Calculated properties

Crystal & System & Method & Remark & Absolute in-plane polar displacement of the cations with respect to the anions at mid-film [angstrom] \\
\hline
free-standing (101) slab of tetragonal (P42/nmc) Hf$_{0.5}$Zr$_{0.5}$O$_{2}$ with 5 cation layers & orientation referred to a 3.6 Å × 3.6 Å × 5.2 Å cell, cation planes alternately Hf and Zr, 4 surface O replaced 1:1 with NH per 45 Å² on each face & r2SCAN+rVV10 & not checked against measurements & 0.076 \\